Calculated properties

Calculations on Pd2Si3Y3 (P2_1/m, #11) with SOGGA11 yield a DOS within ~0.4 eV of E_F of 0.405 states/eV per atom. With r²SCAN, we obtain for neutral In_i in Al3GaIn3N7 (R3m, #160) (42-atom cell) (remark: doubtful) a cell spin magnetic moment of 0.250 μB and a maximum site-projected spin moment of 0.025 μB.